Simulation summary

With r2SCAN+D4, we obtain for orthorhombic HfGeTe₄ (Cmc2₁, orthorhombic) an exfoliation energy normalised by in-plane area of 18.1 meV/Å², a single-layer E_vac − E_VBM (E_vac − E_F for a metal) of 4.94 eV, a net sheet magnetisation of a free-standing layer of 0 μB per nm², a calculated difference between the minimum direct gap and the fundamental band gap of the freestanding monolayer of 0.00 eV and a calculated band gap shift of the free-standing single layer relative to the bulk of 0.49 eV.